DFT results

Calculations on tetragonal PbTiO3 with N replacing O at a head-to-tail 90° (101) domain wall (defect at (0.5, 0, 0.5) in the nonpolar prototype cell, charge -1, areal density on the wall of 1 per 89 Å²) with r2SCAN+rVV10 (remark: not checked against measurements; a lower bound) yield a barrier for the same area of wall without the defect of 0.043 eV.